Computed values

rhombohedral Hf4C3S (R-3m), neutral Hf vacancy (V_Hf) (3-fold site), 32-site supercell, all Δμ = 0 relative to the elemental phases by r2SCAN meta-GGA → energy of formation 2.9 eV
monoclinic NaFeGe2O6 (C2/c), neutral O vacancy (V_O) (2-fold site), 40-atom supercell by PBEsol+DMFT (remark: not the ground state) → largest local d moment surviving at long times in the paramagnet 4.732 Bohr magnetons, maximum equal-time d-shell moment 4.758 Bohr magnetons
triclinic CsLiCdO2 (P-1) by HSE06 hybrid DFT → calculated bandgap energy 2.9 eV
orthorhombic Cr2O3 (Immm), (010) surface plane, thickness t = 7.7 Å by rigid-ion Morse (force field) (remark: not the ground state) → γ_surf 2.7 J m⁻²
monoclinic Rb2CaZn2S4 (C2/m) by N12-SX → calculated min. direct gap 3.541 eV
rhombohedral LiVSe2 (R3m) by GGA-PBEsol → effective mass of electrons 0.91 m₀
monoclinic ZrSnS4 (P2_1), (100) surface plane, thickness t = 18.7 Å by r2SCAN meta-GGA → γ_surf 0.5 J m⁻²
rhombohedral MgLa2MoO6 (R-3), neutral O vacancy (V_O), 30-atom supercell by r2SCAN+D3(BJ)-ATM (remark: doubtful: the average over energy may be far from the value at the Fermi level itself, and can even change the other way) → mean density of states in a window of roughly ±0.4 eV centred on E_F 0.163 states/eV per atom, spin polarization near the Fermi level 92.86 %